| Compound | Symmetry | Method | Remark | Energy of mixing from Sr2Sb and Sr2As in the I4/mmm structure [meV/atom] |
|---|---|---|---|---|
| Sr8SbAs3 | Amm2 | HSE06 | doubtful: it includes the strain energy of another functional's geometry | 8.710 |